Calculations on a (112̄0) slab of trigonal InAlPSb (space group P3m1, no. 156) (4.2-Å-thick slab) with DFT-r2SCAN yield a surface energy of 0.42 J/m2. With DFT-HSE06, we obtain for the (11-20) surface of BaCaCu2Si2 (space group P-3m1) (4.1 Å film) (remark: doubtful: it includes the strain energy of another functional's geometry) a surface energy of 0.87 J/m2. With HISS, we obtain for the (100) surface of CaZnAs (space group C2/m) (9.8 Å film) (remark: doubtful: it includes the strain energy of another functional's geometry) a surface energy of 1.03 J/m2. With DFT-r2SCAN, we obtain for a (110) slab of tetragonal CsRb₄Br₅ (space group I4/mmm, no. 139) (10.4-Å-thick slab) a surface energy of 0.11 J/m2.